Computed values

r2SCAN meta-GGA gives potassium perrhenate (KReO4) (space group I4_1/a) a B/G of 1.85, a P-wave velocity V_P of 3.04 km s⁻¹, a speed of sound (transverse waves) of 1.70 km s⁻¹, an average sound speed v_avg of 1.89 km s⁻¹, a θ_D of 220 K and a minimum lattice thermal conductivity of 0.54 W/m-K.